| Formula | System | Functional | Remark | Result |
|---|---|---|---|---|
| AlHfO glass (atomic ratio Al:Hf:O = 25:12.5:62.5) | Ir atom occupying an Al site | HSE06 hybrid DFT | this method failed its lab check; a learned potential made the glass | CTL standard deviation across sites, (+2/+1), relative to E_VBM 0.29 eV; CTL standard deviation across sites, (+1/0), relative to E_VBM 0.23 eV; CTL standard deviation across sites, (0/-1), relative to E_VBM 0.56 eV; CTL standard deviation across sites, (-1/-2), relative to E_VBM 0.35 eV; CTL standard deviation across sites, (0/-2), relative to E_VBM 0.38 eV |
| SiNO glass (atomic ratio Si:N:O = 40:40:20) | Cl atom occupying a N site, site-averaged, E_F at the VBM, chemical potentials referenced to molecular Cl₂ and N₂ | HSE06 hybrid DFT | this method failed its lab check in oxides; a learned potential made the glass; a lower structure may be missing; the carrier often lies away from the defect | E_f (q = +1) 1.79 eV |
| amorphous Si80Mg20 oxynitride with 80% N | - | r2SCAN+rVV10 | a learned potential made the glass | minimum thermal conductivity at 300 K (Cahill-Pohl model) 1.5 W/m-K; Cahill-Pohl minimum thermal conductivity at high temperature 2.2 W/m-K; v_L 9.05 km s⁻¹; transverse sound velocity v_t 5.28 km s⁻¹ |
| Si₀.₁₆₇C₀.₈₃₃:H glass (22 at.% H, density 2.106 g/cm³) | - | r2SCAN+rVV10 | a learned potential made the glass | c_v (harmonic, 100 K) 0.204 J/(g K); c_v (harmonic, 150 K) 0.371 J/(g K); c_v (harmonic, 200 K) 0.539 J/(g K); c_v (harmonic, 250 K) 0.699 J/(g K); c_v (harmonic, 300 K) 0.848 J/(g K); c_v (harmonic, 400 K) 1.10 J/(g K) |
| HfTiSiYOx glass (Hf:Ti:Si:Y = 58:21:11:10) | - | r2SCAN+rVV10 | a learned potential made the glass; this method failed its lab check; its conductivities tend to be low | Allen–Feldman κ at 100 K 0.384 W/m-K; Allen–Feldman κ at 150 K 0.538 W/m-K; Allen–Feldman κ at 200 K 0.657 W/m-K; Allen–Feldman κ at 250 K 0.744 W/m-K; Allen–Feldman κ at 400 K 0.888 W/m-K; Allen–Feldman κ at 500 K 0.934 W/m-K |
| Si₀.₅₁₁C₀.₂₇₈N₀.₂₁₁:H glass (10 at.% H, density 2.580 g/cm³) | - | r2SCAN+rVV10 | a learned potential made the glass | minimum thermal conductivity at 300 K (Cahill-Pohl model) 1.5 W/m-K; Cahill-Pohl minimum thermal conductivity at high temperature 2.2 W/m-K; v_L 9.12 km s⁻¹; transverse sound velocity v_t 5.76 km s⁻¹ |
| glassy Co–Ta (81 at.% Co and 19 at.% Ta) | - | r2SCAN meta-GGA | a learned potential made the glass | mass density ρ_m 11.2 g/cm3 |
| W–Si–N glass (36 at.% W, 14 at.% Si and 50 at.% N) | - | r2SCAN meta-GGA | a learned potential made the glass; this method failed its lab check | total thermal conductivity at 600 K 2.63 W/m-K |
| Sb–Te–Se glass (55 at.% Sb, 35 at.% Te and 10 at.% Se) | - | r2SCAN+rVV10 | a learned potential made the glass | mass density ρ_m 5.90 g/cm3 |
| amorphous Si51C21N15H13 at 2.253 g/cm³ | - | r2SCAN+rVV10 | a learned potential made the glass | c_v (harmonic, 100 K) 0.209 J/(g K); c_v (harmonic, 150 K) 0.380 J/(g K); c_v (harmonic, 200 K) 0.534 J/(g K); c_v (harmonic, 250 K) 0.666 J/(g K); c_v (harmonic, 300 K) 0.772 J/(g K); c_v (harmonic, 400 K) 0.926 J/(g K) |
| BSiCaOx glass (B:Si:Ca = 52:35:13) | - | r2SCAN+rVV10 | a learned potential made the glass; the cells have voids | v_L 4.98 km s⁻¹; transverse sound velocity v_t 2.85 km s⁻¹ |
| SiGeCaOx glass (Si:Ge:Ca = 56:36:8) | - | r2SCAN+rVV10 | a learned potential made the glass | minimum thermal conductivity at 300 K (Cahill-Pohl model) 0.88 W/m-K; Cahill-Pohl minimum thermal conductivity at high temperature 0.97 W/m-K; v_L 4.78 km s⁻¹; transverse sound velocity v_t 2.87 km s⁻¹ |
| In–Ge–Se glass (20 at.% In, 37 at.% Ge and 43 at.% Se) | - | r2SCAN+rVV10 | a learned potential made the glass | electronic contribution to the dielectric constant 16.4; ε(0) 29.7 |
| glassy NbSi (atomic ratio Nb:Si = 70:30) | - | r2SCAN meta-GGA | a learned potential made the glass; not converged | thermopower at 300 K 1.4 μV/K |
| glassy Mo–Ni–W (46 at.% Mo, 27 at.% Ni and 27 at.% W) | - | r2SCAN meta-GGA | a learned potential made the glass | c_v (harmonic, 100 K) 0.144 J/(g K); c_v (harmonic, 150 K) 0.181 J/(g K); c_v (harmonic, 200 K) 0.199 J/(g K); c_v (harmonic, 250 K) 0.209 J/(g K); c_v (harmonic, 300 K) 0.214 J/(g K); c_v (harmonic, 400 K) 0.220 J/(g K) |
| amorphous Ge5Te75Se20 | - | r2SCAN+rVV10 | a learned potential made the glass | c_v (harmonic, 500 K) 0.214 J/(g K); c_v (harmonic, 600 K) 0.215 J/(g K) |